First-principles data

Within HSE06 on r2SCAN geometries, an O atom (bonded to 2 Ga and 1 Zn; 3.83 Å from the defect) at interstitial H (charge -1; as a hydroxyl; nearest metals Zn at 2.5 Å, Zn at 2.6 Å, Zn at 2.6 Å, Ga at 2.7 Å and In at 2.7 Å) in amorphous In-Ga-Zn oxide (In:Ga:Zn = 2:1:3) (remark: such values missed their lab check; a learned potential made the glass; it may ionize in a larger cell; metals trap two of the electrons, and in HSE06 such forms are almost never as stable as charge +1) is found to have a C_Q (e²qQ/h) of ¹⁷O of 3.88 MHz. acetic acid adsorbed on bare IrO2(110) (coverage 0.83 per nm², intact) was studied in vdW-DF2 (remark: the same calculation in r2SCAN+rVV10 missed its lab check; the thin slab distorts; at best metastable, as a reacted form is lower in r2SCAN+rVV10), where its E$_{ads}$ (negative for stable adsorption) equals -1.57 eV.